crystal  case  theory  remark  net GPC (Rh, 300 °C) [atoms/nm²]
Rh deposition on Rh(111) by thermal ALD with sequential exposures to the amidinate Rh(Me-amd)(CO)2 and to O3  doses: 10 Pa for 2 s then 100 Pa for 10 s, with 5 s purges, Me-amd: N,N'-dimethylacetamidinate  a mean-field microkinetic model on rev-vdW-DF2 (worse than guessing on published processes)  this model missed its lab check; the model has no sink for the precursor's carbon, so any that stays limits growth; self-limited growth  5.8